Calculated properties

AsHfOs [P-62m]
functional: PBEsol
E_f: -0.59 eV per atom

ScZn12 [I4/mmm]
functional: r2SCAN+rVV10
E_f: -0.17 eV per atom

lithium orthoniobate [Pmn21]
functional: r²SCAN
E_f: -2.61 eV per atom

Cs2LiAlCl6 [Fm-3m]
functional: HSE06
E_f: -1.93 eV per atom

Cu2OF2 [C2/c]
functional: r²SCAN
E_f: -1.42 eV per atom

CF2ScY [R-3m]
functional: r2SCAN+rVV10
E_f: -2.66 eV per atom

Hg3Sr [P63/mmc]
functional: r²SCAN
E_f: -0.47 eV per atom

Ga3Pd5 [Pbam]
functional: r²SCAN
E_f: -0.63 eV per atom

Br2F2NaSb [P1]
functional: r²SCAN
E_f: -1.81 eV per atom

Ta2Se [P4/nmm]
functional: optB86b-vdW
E_f: -0.46 eV per atom

beryllium oxide [Pbam]
functional: r²SCAN
E_f: -2.96 eV per atom
experimental value: BeO (P63mc): formation enthalpy = -609.4 kJ/mol (298 K)

zinc squarate [I-4]
functional: r2SCAN+rVV10
E_f: -0.74 eV per atom

OsPTi [P-62m]
functional: r²SCAN
E_f: -0.91 eV per atom

L21 AlFeNi2
functional: r²SCAN
E_f: -0.35 eV per atom

CsO4RbSe [Cmcm]
functional: r²SCAN
E_f: -1.53 eV per atom

ThC4 [C2/m]
functional: r²SCAN
E_f: 0.26 eV per atom

Cs2FH3Na2 [P4/nmm]
functional: r2SCAN+rVV10
E_f: -0.95 eV per atom

DyHg2Pm [Fm-3m]
functional: r²SCAN
E_f: -0.58 eV per atom

Cs2KNO3 [I4cm]
functional: r2SCAN+rVV10
E_f: -1.10 eV per atom

InTe [C2/m]
functional: r2SCAN+rVV10
E_f: -0.39 eV per atom
experimental value: InTe (I4/mcm): formation enthalpy = -17.2 kcal/mol (298 K)

Al2Mg6Rh [P-62m]
functional: r²SCAN
E_f: -0.16 eV per atom

CeAu4Si12 [Im-3]
functional: r²SCAN
E_f: -0.11 eV per atom

Rb2Ga2As2O7 [P-3m1]
functional: r2SCAN+rVV10
E_f: -1.87 eV per atom

silver(II) oxide [P2/m]
functional: r²SCAN
E_f: -0.14 eV per atom
experimental value: Ag2O2 (P21/c): formation enthalpy = -5.8 kcal/mol, or -0.0629 eV/atom (298 K)

PaPt4Th2 [P1]
functional: r²SCAN
E_f: -1.21 eV per atom

In2Li3Pb [P-3m1]
functional: r²SCAN
E_f: -0.33 eV per atom

CaHInLa2 [P4/mmm]
functional: r²SCAN
E_f: -0.45 eV per atom

MgO4Pb3 [P63/m]
functional: r²SCAN
E_f: -1.64 eV per atom

CsH4In [I-42m]
functional: r2SCAN+rVV10
E_f: -0.12 eV per atom

Sc6RhTe2 [P-62m]
functional: r²SCAN
E_f: -0.87 eV per atom

F9Rb2Sn3Tl [Pm]
functional: r²SCAN
E_f: -2.51 eV per atom

As4Na7Ta [Pmn21]
functional: r2SCAN+rVV10
E_f: -0.62 eV per atom